Computed values

NbTiLa2N5 (Cmc21); r2SCAN; cell volume per atom 13.9 A^3/atom
UIn2CaTe4 (P2/m); r2SCAN+rVV10; cell volume per atom 33.7 A^3/atom
NiMgCuF6 (P42nm); r2SCAN+U; cell volume per atom 11.0 A^3/atom
C7H4FO5PZn2 (P21/c); r2SCAN+rVV10; cell volume per atom 11.2 A^3/atom
VNaH3BP2O10 (C2/c); r2SCAN+U; cell volume per atom 9.8 A^3/atom
Y3Cu2Ag3 (P-62m); r2SCAN; cell volume per atom 21.1 A^3/atom
Sc2Ru3Ga5 (C2/c); r2SCAN; cell volume per atom 16.0 A^3/atom
Sc2Ga9Al (P4/mmm); r2SCAN; cell volume per atom 17.1 A^3/atom